First-principles data

Q: What does r2SCAN meta-GGA give for silica (P4₂/mnm) (rutile-type structure, in tension along [110], other stresses relaxed) (remark: past the first instability in r2SCAN)?
A: The true tensile stress at 20% strain is 33.9 GPa.

Task: estimate the ωB97M-V/SMD//B3LYP-D4 result for NH₃-mediated Al–N bond scission in the AlN model cluster Al(OH)₂(H₂O)-NHAl(OH)₂(H₂O) in water (3 further explicit waters, etchant at 1 mol/L, a path on which the metal first binds the new group) (remark: this method missed its lab check; the metal has fewer neighbors than in many solids, so may react far more easily than its film; the metal may hold too few waters; ωB97M-V's barriers on metals are below measured ones; forms with a further bridge, which can be much lower, were left out).
Answer: lg(k/s⁻¹) per bond from Eyring theory at 25 °C and c(etchant) = 1 mol/L 2.3

Q: What does r2SCAN with HSE06 band edges + a polaron self-interaction correction give for the point defect Cu_Al in ordered AlSb₀.₁₂₅As₀.₈₇₅ (F4̄3m) (an ordered alloy, on the 16e site with 3 As + 1 Sb neighbours at a mean 2.49 Å, in the growth that favours it most, with chemical potentials relative to the elements of -0.09 eV for Cu and -0.54 eV for Al) (remark: not checked against measurements)?
A: The formation energy E_f of the defect with charge -1 for a Fermi level at the top of the valence band is 2.46 eV.

Q: What does r2SCAN+rVV10 give for an N atom (bonded to 3 F, and to Zr of the surface) of intact adsorbed NF3 on hydroxylated monoclinic ZrO2(-111), with 4.5 bridging OH per nm² (coverage 0.75 per nm²) (remark: at best metastable, as a reacted form is lower)?
A: The shortest N–F bond is 1.37 angstrom, the maximum N–F bond length is 1.38 angstrom, the adsorbate–substrate bond distance d(N–Zr) is 2.69 angstrom and the height above the topmost non-hydrogen atom of the adsorbate-free surface is 1.1 angstrom.